{"formula": "C14H10CdN6O6", "sg": "C2/c", "xc": "r²SCAN+rVV10 shifted to the HSE06 gap", "onset of direct absorption at 1 per μm [eV]": 3.29, "computed onset above band gap [eV]": 0.02, "onset of direct absorption at 10 per μm [eV]": 3.34, "direct absorption at 589 nm [per μm]": 0.00, "efficiency of an ideal solar cell 0.5 μm thick by direct absorption [%]": 1.7}
{"formula": "B1 N4 P1 Si1", "sg": "R3, #146", "xc": "r²SCAN shifted to the HSE06 gap", "onset of direct absorption at 1 per μm [eV]": 6.08, "computed onset above band gap [eV]": 0.43, "onset of direct absorption at 10 per μm [eV]": 6.09, "direct absorption at 589 nm [per μm]": 0.00, "efficiency of an ideal solar cell 0.5 μm thick by direct absorption [%]": 0.0}